Compound	Case	Theory	Remark	Electronic reaction energy ΔEr [eV]	Thermodynamic driving force as ΔG of reaction at 200 °C, each gas at 1 bar [eV]	Thermodynamic driving force as ΔG of reaction at 300 °C, each gas at 1 bar [eV]	Thermodynamic driving force as ΔG of reaction at 400 °C, each gas at 1 bar [eV]
reaction Ni(Me-amd)2(g) + 4 AlH3(N(CH3)3)(g) → NiAl3(s) + AlH2(Me-amd)(g) + CH3NC(CH3)NCH2(g) + 4 N(CH3)3(g) + 11/2 H2(g)	Me-amd: N,N'-dimethylacetamidinate	optB88-vdW//rev-vdW-DF2	this method missed its lab check, putting depositions too far uphill	-1.17	-5.44	-6.25	-7.06
deposition of W(s) from WCl6(g) and 3/2 N2H4(g), releasing 3/2 N2(g) and 6 HCl(g)	-	rev-vdW-DF2	this method missed its lab check, putting depositions too far uphill	0.96	-3.12	-3.82	-4.52
reaction Rh(acac)3(g) + 3/2 chd(g) → Rh(s) + 3 Hacac(g) + 3/2 C6H6(g)	Hacac: acetylacetone (enol), acac: acetylacetonate, chd: 1,3-cyclohexadiene	rev-vdW-DF2	this method missed its lab check, putting depositions too far uphill	-1.11	-2.93	-3.27	-3.61
reaction 1/2 [CoCl2]2(g) + Si2Cl6(g) → Co(s) + 2 SiCl4(g)	-	r²SCAN+rVV10//rev-vdW-DF2	this method missed its lab check, putting depositions too far uphill	-1.92	-1.98	-1.99	-1.99
reaction Ti(N(CH3)2)4(g) + SiH3N(CH3)2(g) → TiSi(s) + HN(CH3)2(g) + 4 CH3NCH2(g) + 3 H2(g)	-	rev-vdW-DF2	this method missed its lab check, putting depositions too far uphill	5.13	0.63	-0.18	-0.99
reaction Ni(acac)2(g) + 3 SiH2I2(g) → NiSi(s) + 2 SiI3OC(CH3)(CHC(CH3)(O))(g) + 3 H2(g)	acac: acetylacetonate	r²SCAN+rVV10//rev-vdW-DF2	this method missed its lab check, putting depositions too far uphill	-2.36	-2.55	-2.58	-2.61
reaction Ir(cod)Cp(g) + 2 chd(g) → Ir(s) + 3 C6H6(g) + 7/2 C2H2(g) + 4 H2(g)	chd: 1,3-cyclohexadiene, cod: 1,5-cyclooctadiene	r²SCAN+rVV10//rev-vdW-DF2	this method missed its lab check, putting depositions too far uphill	8.15	1.73	0.64	-0.47
the reaction Sc(Me-amd)3(g) + SiH3CH3(g) → ScSi(s) + 3 C2H4(g) + 6 HCN(g) + 11/2 H2(g) + CH4(g)	Me-amd: N,N'-dimethylacetamidinate	RPBE//rev-vdW-DF2	this method missed its lab check, putting depositions too far uphill	11.61	0.91	-0.97	-2.86
reaction Ni(dmap)2(g) + 5/3 Al(CH3)3(g) → NiAl(s) + 2/3 AlH2(dmap)(g) + 4/3 CH3N(CH3)CH2C(CH3)O(g) + 5 CH3(g)	dmap: 1-dimethylamino-2-propoxide	r²SCAN+rVV10//rev-vdW-DF2	this method missed its lab check, putting depositions too far uphill	6.94	3.05	2.37	1.70
reaction Mo((CH3)3CN)2(N(CH3)2)2(g) + Si2H6(g) → MoSi2(s) + (CH3)3CNH2(g) + CH3C(CH2)CH3(g) + 2 CH3NCH2(g) + 7/2 H2(g) + 1/2 N2(g)	-	r²SCAN+rVV10//rev-vdW-DF2	this method missed its lab check, putting depositions too far uphill	0.64	-3.58	-4.36	-5.14
reaction Pt(MeCp)(CH3)3(g) + (CH3)3CNH2(g) → Pt(s) + CH3C(CH2)NH2(g) + 5 C2H4(g)	-	optB88-vdW//rev-vdW-DF2	this method missed its lab check, putting depositions too far uphill	2.45	-0.81	-1.42	-2.02
reaction Mo(PhEt)2(g) → Mo(s) + PhEt(g) + cyclo[C(CHCH2)CHCHCHCHCH](g) + H2(g)	PhEt: ethylbenzene	rev-vdW-DF2	this method missed its lab check, putting depositions too far uphill	0.06	-1.78	-2.12	-2.45